## B3C6PN2 (P1)
HSE03 results
theoretical band gap: 2.6 eV

## lanthanum copper oxyselenide (P4/nmm)
HSE06 results
theoretical band gap: 2.8 eV
expt.: band gap = 2.8 eV (direct)